Simulation summary

CdGaNO [No. 29]
functional: PBEsol
volume per atom: 13.3 A^3/atom